Simulation summary

compound	symmetry	functional	result	measured
RbHgGaF6	P312	r2SCAN shifted to the HSE06 gap	refractive index at 589 nm (across c) 1.47; refractive index at 589 nm (along c) 1.44	-
AgSH	Aem2	r2SCAN+rVV10 shifted to the HSE06 gap	refractive index at 589 nm (along a) 2.35; refractive index at 589 nm (along b) 2.36; refractive index at 589 nm (along c) 2.52	-
Ag6V2O5(AsO4)2	C2/c, #15	r2SCAN shifted to the HSE06 gap	refractive index at 589 nm (along c) 2.21; refractive index at 589 nm (perpendicular to the bc plane) 2.31; refractive index at 589 nm (along b) 2.34	-
YIn2CrS6	R3, #146	r2SCAN shifted to the HSE06 gap	refractive index at 589 nm (across c) 3.00; refractive index at 589 nm (along c) 3.02	-
KInPuCl5	P-1	r2SCAN+rVV10 shifted to the HSE06 gap	refractive index at 589 nm (along c) 1.77; refractive index at 589 nm (at 3° from a) 1.77; refractive index at 589 nm (nearly perpendicular to the ac plane) 1.79	-
Zn2Fe3CrO8	R-3m, #166	r2SCAN+U shifted to the HSE06 gap	refractive index at 589 nm (across c) 2.21; refractive index at 589 nm (along c) 2.23	-
WBr3Cl	P-1, #2	r2SCAN+U+rVV10 shifted to the HSE06 gap	refractive index at 589 nm (at 36° from b) 2.18; refractive index at 589 nm (at 20° from a) 2.56; refractive index at 589 nm (at 24° from c) 2.94	-
In2PoSe2	I41md, #109	r2SCAN shifted to the HSE06 gap + SOC	refractive index at 589 nm (across c) 3.05; refractive index at 589 nm (along c) 3.10	-
FrLiMgPo2	I-4m2	r2SCAN shifted to the HSE06 gap + SOC	refractive index at 589 nm (across c) 2.73; refractive index at 589 nm (along c) 2.67	-
C15H16N5O3	P-1	r2SCAN+rVV10 shifted to the HSE06 gap	refractive index at 589 nm (nearly perpendicular to the bc plane) 1.82; refractive index at 589 nm (at 10° from b) 1.90; refractive index at 589 nm (at 14° from c) 2.10	-
KPu2Cl7	Cmmm, #65	r2SCAN+rVV10 shifted to the HSE06 gap	refractive index at 589 nm (along a) 1.71; refractive index at 589 nm (along b) 1.72; refractive index at 589 nm (along c) 1.69	-
CrF3	R-3, #148	r2SCAN+U+rVV10 shifted to the HSE06 gap	refractive index at 589 nm (across c) 1.60; refractive index at 589 nm (along c) 1.52	CrF3 (R-3c): refractive index = 1.568 (at 589 nm, in the basal plane), refractive index = 1.582 (at 589 nm, along c)
NiV3(PO4)6	P1	r2SCAN+U shifted to the HSE06 gap	refractive index at 589 nm (at 53° from b) 2.39; refractive index at 589 nm (at 8° from c) 2.69; refractive index at 589 nm (at 17° from a) 2.77	-
C2H4O	P21/c	r2SCAN+rVV10 shifted to the HSE06 gap	refractive index at 589 nm (along b) 1.52; refractive index at 589 nm (nearly perpendicular to the ab plane) 1.54; refractive index at 589 nm (at 10° from a) 1.58	-
Mg2CoNb2O8	C2/c	r2SCAN+U shifted to the HSE06 gap	refractive index at 589 nm (along b) 2.12; refractive index at 589 nm (at 38° from a) 2.14; refractive index at 589 nm (at 38° from c) 2.18	-
CsAgBr6	P-1, #2	r2SCAN+rVV10 shifted to the HSE06 gap	refractive index at 589 nm (at 24° from c) 1.59; refractive index at 589 nm (at 21° from b) 1.73; refractive index at 589 nm (at 58° from a) 3.30	-